Calculated properties

We ran RPBE//r2SCAN+rVV10 on the reaction C3H8ClSi* + H2O → SiMe3Cl + OH* at a full inhibitor layer of chlorotrimethylsilane (bound by SiMe3Cl → SiC3H8Cl* + ½ H2; 1.9 per nm²) on clean Ru(0001) surface (1.57 nm² cell) (remark: r2SCAN+rVV10 missed its lab check on layers' densities and losses; a barrierless path may exist; other bonds change too; some of the layer's molecules broke further as it was packed; the reference surface relaxed to a lower form; the surface rearranged as it relaxed) and found that its largest on-path barrier, referenced to a local minimum along the path is 0.51 eV.
We ran optB88-vdW//r2SCAN+rVV10 on the reaction CHO2* + H* → H2 + CO2* at a full inhibitor layer of HCOOH (bound by HCOOH + OH* → CHO2* + H2O; 4.5 per nm²) on amorphous Al2O3 with 7.2 OH per nm² (1.11 nm² cell) (remark: r2SCAN+rVV10 missed its lab check on layers' densities and losses; one patch of a glass that a learned potential made; the slab has a lower form) and found that its largest on-path barrier, referenced to a local minimum along the path is 1.94 eV.
When the reaction Si-H* + MoO2Cl2 → Si-MoO2Cl* + HCl (with one of its O inserted into a bond of the surface) on dimerized Si(100)-(2×1) surface saturated with one H atom per dimer atom (1.18 nm² cell) is calculated with HSE06-D3(BJ)//r2SCAN+rVV10 with a ωB97M-V cluster correction (remark: r2SCAN+rVV10 missed its lab check on barriers; a spin crossing wasn't calculated; a structure isn't fully relaxed; other bonds change too; the saddle may be that of another motion), the largest on-path barrier, referenced to a local minimum along the path is 0.85 eV.
We ran r2SCAN+rVV10 on the reaction PC4H11O3* → PC4H10O2* + HO* at a full inhibitor layer of butylphosphonic acid (bound by BuPO3H2 → PC4H10O3* + ½ H2; 5.4 per nm²) on bare W(110) (1.48 nm² cell) (remark: this method missed its lab check on layers' densities and losses; an unconfirmed saddle; other bonds change too) and found that its largest on-path barrier, referenced to a local minimum along the path is 0.74 eV.